Simulation summary

(10-10) WN surface (P6_3mc), 7.5 Å thick film by optB88-vdW => computed band gap 0.00 eV
(010) CdHg2Te3 surface (Imm2), 6.9 Å thick film by AM05 (remark: doubtful: it includes the strain energy of another functional's geometry) => surface energy 0.22 J/m2